[PBE] LiNbCl3 in P63/mmc, hexagonal: elastic modulus C11 = 37.60 GPa, elastic modulus C12 = 32.39 GPa, elastic modulus C13 = 10.96 GPa, elastic modulus C33 = 61.62 GPa, elastic modulus C44 = -1.05 GPa